DFT results

At the r2SCAN level, Ti substituting for Ru in BiRuF6 (R-3) (1 in 4) (remark: doubtful: the moment doesn't fit the electron count, so bands are partly filled on this k-mesh) shows a net spin magnetic moment per cell of 2.911 μB and a maximum atom-resolved spin moment of 0.601 μB.

At the PBEsol level, a Na_Cr center in A15 Cr3Si (1 out of 24) (remark: doubtful) shows a net spin magnetic moment per cell of 0.331 μB.

At the PBEsol level, a N_O center (site 1 of 2) in Ba2SrO3 (Fddd) (1 out of 12) shows a net spin magnetic moment per cell of 1 μB.

According to PBEsol, a Ge_Al center in SrAl2As2 (R-3m) (1 out of 14) (remark: doubtful) has a net spin magnetic moment per cell of 0.292 μB and a maximum atom-resolved spin moment of 0.024 μB.

At the TASK level, a B_C center in BaZnCO3F2 (P63/m) (25% B-doped) shows a net spin magnetic moment per cell of 1.004 μB and a maximum atom-resolved spin moment of 0.260 μB.

According to r2SCAN, a neutral Cu-on-Ga antisite in CuGaSi2O6 (R3) (40-atom cell) has a net spin magnetic moment per cell of 2 μB and a maximum atom-resolved spin moment of 0.392 μB.

At the r2SCAN+D3(BJ) level, a V_P× center in InAl2NP2 (Imm2) (30-atom host supercell) shows a net spin magnetic moment per cell of 1 μB and a maximum atom-resolved spin moment of 0.107 μB.

According to PBEsol, an As_S center (next to 1 Mn and 2 Nb) in a sheet of NbMn2S6 (1 out of 18) (remark: doubtful) has a net spin magnetic moment per cell of 12.68 μB.

At the PBEsol+D3(BJ) level, a P_i× center in GaAl6PAs6 (R3m) (42-atom host supercell) (remark: doubtful: the moment doesn't fit the electron count, so bands are partly filled on this k-mesh) shows a net spin magnetic moment per cell of 0.625 μB and a maximum atom-resolved spin moment of 0.258 μB.

At the WC level, an Au_Sn center in Ca2SnO4 (Pbam) (1 out of 4) shows a net spin magnetic moment per cell of 0.999 μB and a maximum atom-resolved spin moment of 0.316 μB.

According to PBEsol, a N_O center in BaBe2ZnB2O6F2 (P-3) (16.7% N-doped) has a net spin magnetic moment per cell of 1 μB and a maximum atom-resolved spin moment of 0.457 μB.

According to TM, a C_P center (site 1 of 3) in Ga6Al2N5P3 (Pm) (1 out of 6) (remark: doubtful) has a net spin magnetic moment per cell of 0.111 μB and a maximum atom-resolved spin moment of 0.042 μB.

At the r2SCAN level, a Sn_Si center in D03 Fe3Si (1 out of 8) (remark: doubtful) shows a net spin magnetic moment per cell of 53.66 μB.

At the PBEsol level, an Ag_Cd center in CdZnO2 (Pna21) (1 out of 8) shows a net spin magnetic moment per cell of 1 μB and a maximum atom-resolved spin moment of 0.274 μB.

At the PBEsol level, an Ag_Ta center in Ta2VO6 (P42/mnm) (1 out of 8) (remark: not the ground state) shows a net spin magnetic moment per cell of 8 μB and a maximum atom-resolved spin moment of 1.883 μB.

At the WC level, Cs2Fe2TeI7 (P1) (middle pair) (remark: not the ground state) shows a net spin magnetic moment per cell of 18 μB and a maximum atom-resolved spin moment of 3.664 μB.

According to r2SCAN+rVV10, Pb substituting for Na (site 1 of 2) in Na2TlSbI6 (R3) (1 in 8) has a net spin magnetic moment per cell of 1 μB and a maximum atom-resolved spin moment of 0.152 μB.

At the HSE06 level, a V_N× center (next to 3 Al and 1 In) in InAlN2 (P3m1) (36-atom host supercell) (remark: doubtful) shows a net spin magnetic moment per cell of 0.000 μB and a maximum atom-resolved spin moment of 0.000 μB.

At the r2SCAN level, a Zn_Al center in Mn2CoAl (F-43m) (25% Zn-doped) (remark: doubtful: the run may have ended in a false, metastable or unconverged electronic or spin state) shows a net spin magnetic moment per cell of 31 μB and a maximum atom-resolved spin moment of 3.604 μB.

According to PBEsol, a V_Mg× center in MgCdZnSe3 (Cm) (36-atom host supercell) (remark: doubtful: the moment doesn't fit the electron count, so bands are partly filled on this k-mesh) has a net spin magnetic moment per cell of 1.16 μB and a maximum atom-resolved spin moment of 0.152 μB.

According to r2SCAN+D4, a S_Br center (site 2 of 3) in K2TeBr6 (P21/c) (1 out of 24) has a net spin magnetic moment per cell of 1 μB and a maximum atom-resolved spin moment of 0.247 μB.

According to r2SCAN+D3(BJ), a Zn_Al center in Ca2Al2Se5 (P-3m1) (1 out of 8) (remark: doubtful: the moment doesn't fit the electron count, so bands are partly filled on this k-mesh) has a net spin magnetic moment per cell of 0.556 μB and a maximum atom-resolved spin moment of 0.131 μB.

According to r2SCAN+D3(BJ)-ATM, a vanadium substitutional on Cu in chalcopyrite CuGaSe2 (I-42d) (1 out of 10) has a net spin magnetic moment per cell of 3.926 μB and a maximum atom-resolved spin moment of 2.776 μB.

According to LDA+U, a Fe_V center in zircon ScVO4 (25% Fe-doped) has a net spin magnetic moment per cell of 2.998 μB and a maximum atom-resolved spin moment of 2.429 μB.

At the r2SCAN level, a Bi_Mn center in TlCuMnSe2 (I-4m2) (1 out of 5) (remark: not the ground state) shows a net spin magnetic moment per cell of 19 μB and a maximum atom-resolved spin moment of 4.299 μB.

At the HLE17 level, an At_Cd× center (site 1 of 2) in CdAt2 (R-3m) (24-atom host supercell) (remark: doubtful: the moment doesn't fit the electron count, so bands are partly filled on this k-mesh) shows a net spin magnetic moment per cell of 1.474 μB and a maximum atom-resolved spin moment of 0.504 μB.

According to r2SCAN, an In_Ge center in perovskite ZnGeO3 (Pnma) (1 out of 8) has a net spin magnetic moment per cell of 1 μB and a maximum atom-resolved spin moment of 0.090 μB.

According to LDA, an As_S center (site 2 of 4) in In3Ga5Se4S4 (P1) (1 out of 8) (remark: doubtful) has a net spin magnetic moment per cell of 0.067 μB and a maximum atom-resolved spin moment of 0.012 μB.

At the HSE06 level, Bi substituting for Te (site 1 of 7) in Cd8SeTe7 (P3m1) (1 in 21) (remark: doubtful) shows a net spin magnetic moment per cell of 0.000 μB and a maximum atom-resolved spin moment of 0.000 μB.

At the DD-r2SCANH level, a Cr_Zn center in wurtzite ZnSe (P63mc) (1 out of 18) shows a net spin magnetic moment per cell of 4 μB and a maximum atom-resolved spin moment of 3.728 μB.

At the PBEsol level, a neutral Li interstitial in LiH2SeI (Pmma) (40-atom cell) shows a net spin magnetic moment per cell of 1 μB and a maximum atom-resolved spin moment of 0.063 μB.

At the r2SCAN level, a V_Sr× center (site 1 of 2) in RaSr3S4 (Cmmm) (32-atom host supercell) shows a net spin magnetic moment per cell of 2 μB and a maximum atom-resolved spin moment of 0.327 μB.